Formula & Space group & Case & Functional & Result \\
\hline
ceria (CeO2) & Fm-3m & +2% uniaxial strain along [111], other dimensions held & LAK & ΔE vs. the undeformed cell 3.091 meV atom⁻¹; applied uniaxial stress (σ > 0 for tension) 4.482 GPa \\
zinc-blende SiGe & F-43m & +1% biaxial strain in the (001) plane & PBEsol on HSE06 bands + SOC & mean mobility of electrons over crystal directions at 300 K 1554 cm² V⁻¹ s⁻¹; mean μ_e in the strained plane at 300 K 2167 cm² V⁻¹ s⁻¹; out-of-plane electron mobility at 300 K under in-plane strain 326.4 cm² V⁻¹ s⁻¹; μ_p at 300 K (isotropic average) 4904 cm² V⁻¹ s⁻¹; ⟨μ_h⟩ in the strained plane (300 K) 4245 cm² V⁻¹ s⁻¹; hole mobility perpendicular to the strained plane at 300 K 6222 cm² V⁻¹ s⁻¹ \\